Simulation summary

Calculations on a palladium substitutional on boron in h-boron nitride with r2SCAN+rVV10 with HSE06 band edges (remark: less sure for a partly filled d or f shell; the host's gap may be too narrow) yield an E(+/0) - E_VBM of 1.54 eV, an E_CBM - E(+/0) of 3.97 eV, an E(0/-) - E_VBM of 3.01 eV, an E_CBM - E(0/-) of 2.51 eV, an E(-/2-) - E_VBM of 4.41 eV and an E_CBM - E(-/2-) of 1.11 eV.

Calculations on an In atom (bonded to 6 O at 2.12 to 2.23 Å) in amorphous InGaZnO4 of low density (5.53 g/cm³) (defect-free, quenched sample 5) with r2SCAN (remark: such values missed their lab check, which had only other elements; a learned potential made the glass) yield a C_Q (e²qQ/h) of ¹¹⁵In of 141 MHz and a ηQ of 0.80.